K4H3Br (Pm-3m) was studied in rSCAN (remark: doubtful: it includes the strain energy of another functional's geometry), where its mixing energy relative to KBr and KH in the Fm-3m structure equals 69.56 meV/atom.
K2HBr (P4/mmm) was studied in PBEsol (remark: doubtful: the cell and its end members may not have kept one structure), where its mixing energy relative to KBr and KH in the Fm-3m structure equals 64.72 meV/atom.